Compound & Space group & Case & Method & Result & lab value \\
\hline
PbMgGa$_2$N$_4$ & I$\bar{4}$2m & (100)-oriented surface & r²SCAN & surface energy σ 1.60 J/m2 & - \\
cubic Pb$_2$MgWO$_6$ & - & - & r²SCAN & K$_0$ 147 GPa & - \\
BaMg$_2$O$_3$ & P$\bar{3}$m1 & - & r²SCAN & shear modulus μ 60 GPa; Young's modulus 153 GPa & - \\
CaRu2Ga2B & P4/mmm & - & r²SCAN & net magnetization 0.00 μB/atom & - \\
Y$_2$PtZn & P2$_1$/m & (11$\bar{2}$)-oriented surface & r²SCAN & surface energy σ 1.11 J/m2 & - \\
Zn2V4O9 & P-1 & - & r2SCAN+U & maximum local magnetic moment 1.42 Bohr magnetons; saturation magnetization 0.46 T; energy of the lowest non-ferromagnetic order relative to the ferromagnetic state 5 meV per magnetic atom & - \\
layered perovskite Sr$_2$VO$_4$ & - & - & PBEsol+DMFT at 600 K & relative spectral weight of the magnetic ions at the poorer edge of that gap 0.00 % & - \\
pyroxmangite (MnSiO$_3$) & - & - & r2SCAN+U & K$_0$ 99 GPa & MnSiO3 (clinopyroxene P21/c): bulk modulus = 102 GPa \\